First-principles data

gas-phase dissociative ionization e⁻ + triazole → C2H2N3⁺ (SMILES C1=NC=N[N]1) + H + 2 e⁻, parent molecule: 1,2,4-triazole by ωB97M-V//ωB97X-D3(BJ) (remark: a ground state's spin is unsure) => thermodynamic threshold (T = 0 K) 14.87 eV
reaction As$_{2}$H$_{4}$(g) + e⁻ → AsH$_{2}$AsH(g) + H⁻(g), parent molecule: diarsane by CCSD(T)//ωB97X-D3(BJ) (remark: not checked against measurements) => thermodynamic threshold (T = 0 K) 2.33 eV
gas-phase dissociative electron attachment e⁻ + Ta(NtBu)(NEtMe)3 → Ta(NtBu)(NEtMe)2 + NEtMe⁻ by r²SCAN-D4//ωB97X-D3(BJ) (remark: not checked against measurements) => thermodynamic threshold (T = 0 K) 3.24 eV
gas-phase dissociative ionization e⁻ + WO2Et2 → W(O)Et2 + O⁺ + 2 e⁻ by PBE0-D3(BJ)//ωB97X-D3(BJ) (remark: not checked against measurements; a ground state's spin is unsure) => thermodynamic threshold (T = 0 K) 21.39 eV
the gas-phase dissociative electron attachment e⁻ + MnBr(CO)4 → Mn(CO)4 + Br⁻ by ωB97M-V//ωB97X-D3(BJ) (remark: not checked against measurements; a ground state's spin is unsure) => thermodynamic threshold (T = 0 K) 0.22 eV
the gas-phase ion-pair formation e⁻ + SiH3(hfac) → SiH3⁺ + hfac⁻ + e⁻, hfac: hexafluoroacetylacetonato by r²SCAN-D4//ωB97X-D3(BJ) (remark: not checked against measurements) => thermodynamic threshold (T = 0 K) 8.18 eV
gas-phase dissociative electron attachment e⁻ + Co(allyl)(CO)3 → Co(CO)3⁻ + allyl by r²SCAN-D4//ωB97X-D3(BJ) (remark: not checked against measurements; the double hybrid and the other functionals disagree) => thermodynamic threshold (T = 0 K) 0.28 eV
electron-induced dipolar dissociation of gaseous SiHClI$_{2}$ into I⁻ and SiHClI⁺ by PBE0-D3(BJ)//ωB97X-D3(BJ) (remark: not checked against measurements) => thermodynamic threshold (T = 0 K) 7.70 eV
gas-phase dissociative ionization e⁻ + InMe(NMe2) → In(NMe2) + CH3⁺ + 2 e⁻ by ωB97M-V//ωB97X-D3(BJ) (remark: not checked against measurements) => thermodynamic threshold (T = 0 K) 10.56 eV
gas-phase dissociative electron attachment e⁻ + HfCl3(StBu) → HfCl2(StBu) + Cl⁻ by ωB97M-V//ωB97X-D3(BJ) (remark: not checked against measurements) => thermodynamic threshold (T = 0 K) 1.73 eV
gas-phase electron-impact dissociative ionization VO$_{2}$Br + e⁻ → Br⁺ + VO$_{2}$ + 2e⁻ by CCSD(T)//ωB97X-D3(BJ) (remark: not checked against measurements; some of this molecule's thresholds have a large triples correction) => thermodynamic threshold (T = 0 K) 15.57 eV
gas-phase dissociative ionization e⁻ + GeMe(OH) → GeMe⁺ + OH + 2 e⁻ by r²SCAN-D4//ωB97X-D3(BJ) (remark: not checked against measurements) => thermodynamic threshold (T = 0 K) 11.45 eV
gas-phase DEA reaction OsI4 + e⁻ → OsI3⁻ + I by B2GP-PLYP-D3(BJ)//ωB97X-D3(BJ) (remark: not checked against measurements) => thermodynamic threshold (T = 0 K) -0.36 eV
dissociative electron capture by gaseous CHF$_{2}$CF$_{2}$ to give C$_{2}$HF$_{3}$⁻ and atomic fluorine, parent molecule: 1,1,2,2-tetrafluoroethyl radical by B2GP-PLYP-D3(BJ)//ωB97X-D3(BJ) (remark: not checked against measurements) => thermodynamic threshold (T = 0 K) 3.15 eV
gas-phase dissociative electron attachment e⁻ + PdH(acac) → Pd(acac)⁻ + H, acac: acetylacetonato by B2GP-PLYP-D3(BJ)//ωB97X-D3(BJ) (remark: not checked against measurements) => thermodynamic threshold (T = 0 K) 1.29 eV
MnCl(g) + e⁻ → Mn(g) + Cl⁻(g) by B2GP-PLYP-D3(BJ)//ωB97X-D3(BJ) (remark: not checked against measurements) => thermodynamic threshold (T = 0 K) -0.10 eV